Computed values

Task: estimate the r2SCAN result for Fe$_2$CoP$_6$ (iron cobalt phosphide) (#2).
Answer: density 5.18 g/cm³ and cohesive energy 4.27 eV/atom

Task: estimate the r²SCAN+U result for Na$_2$PbNiO$_4$ (sodium lead nickel oxide) (#91) (temperature: 300) (remark: without scattering by spins).
Answer: lattice thermal conductivity in its best direction at 300 K by the Boltzmann equation in r2SCAN+U 5.60 W/(m K), mean lattice thermal conductivity with one isotope of each element at 300 K by the Boltzmann equation in r2SCAN+U 4.64 W/(m K), lattice thermal conductivity along a at 300 K by the Boltzmann equation in r2SCAN+U 4.14 W/(m K), lattice thermal conductivity along b at 300 K by the Boltzmann equation in r2SCAN+U 4.14 W/(m K) and lattice thermal conductivity along c at 300 K by the Boltzmann equation in r2SCAN+U 5.60 W/(m K)

Q: What does Boltzmann equation in r²SCAN+rVV10 give for Al$_4$AgNaK$_2$S$_8$ (#19) (temperature: 300)?
A: The mean lattice thermal conductivity at 300 K by the Boltzmann equation in r2SCAN is 0.70 W/(m K), the lattice thermal conductivity in its worst direction at 300 K by the Boltzmann equation in r2SCAN is 0.54 W/(m K), the ratio of the best direction's lattice thermal conductivity to the worst's at 300 K by the Boltzmann equation in r2SCAN is 1.51, the mean width of the phonons, as a share of their frequency, in r2SCAN with dispersion forces at 300 K is 5.8 % and the share of the lattice thermal conductivity that is tunnelling between modes in r2SCAN with dispersion forces at 300 K is 61 %.

Task: estimate the r2SCAN result for the (010) face of AuCuTl$_2$Ge$_2$Te$_6$ (#15) (remark: perhaps lowered by a distortion).
Answer: surface energy 0.17 J/m2